Q: What does hybrid DFT (HSE06) give for Hg substituting for Zn (next to 4 Ta and 8 Zn) in TaCuZn2 (space group P4mm) (1 in 16)?
A: The D(E) averaged from about 0.4 eV below to about 0.4 eV above E$_F$ is 0.322 states/eV per atom.

Task: estimate the hybrid DFT (HSE06) result for La2AgZn4Ge3 (space group C222).
Answer: D(E) averaged from about 0.4 eV below to about 0.4 eV above E$_F$ 0.211 states/eV per atom

Q: What does DFT-PBEsol give for V$_2$Pd$_5$ (space group No. 15)?
A: The D(E) averaged from about 0.4 eV below to about 0.4 eV above E$_F$ is 1.058 states/eV per atom, the spin polarization ratio near the Fermi energy is 8.24 %, the Voigt–Reuss–Hill shear modulus is 64.65 GPa, the E$_{VRH}$ is 175.8 GPa, the maximum local spin moment is 0.404 μB and the ν$_H$ is 0.359.

Task: estimate the r²SCAN+SOC result for Zn$_\text{Ga}$ in Sc$_4$Rh$_2$PtGa (space group No. 166) (1-in-4 replacement).
Answer: D(E) averaged from about 0.4 eV below to about 0.4 eV above E$_F$ 0.497 states/eV per atom

Task: estimate the DFT-PBEsol result for In$_\text{Al}$ in YCuAl (space group No. 157) (1-in-9 replacement).
Answer: D(E) averaged from about 0.4 eV below to about 0.4 eV above E$_F$ 0.580 states/eV per atom

Q: What does DFT (r2SCAN) give for Co$_\text{Fe}$ in Fe$_2$MnSnN (space group No. 123) (1-in-12 replacement)?
A: The D(E) averaged from about 0.4 eV below to about 0.4 eV above E$_F$ is 0.668 states/eV per atom, the spin polarization ratio near the Fermi energy is -50.61 %, the total spin magnetic moment of the cell is 46.62 μB and the maximum local spin moment is 3.195 μB.

Q: What does AM05 give for W$_\text{Hf}$ in HfFe$_4$Al (space group No. 216) (1-in-4 replacement)?
A: The D(E) averaged from about 0.4 eV below to about 0.4 eV above E$_F$ is 0.840 states/eV per atom, the spin polarization ratio near the Fermi energy is 1.45 %, the total spin magnetic moment of the cell is 25.58 μB and the maximum local spin moment is 1.782 μB.

Q: What does hybrid DFT (HSE06) give for Hf$_\text{Y}$ in YPdGe$_2$ (space group No. 11) (1-in-8 replacement)?
A: The D(E) averaged from about 0.4 eV below to about 0.4 eV above E$_F$ is 0.260 states/eV per atom.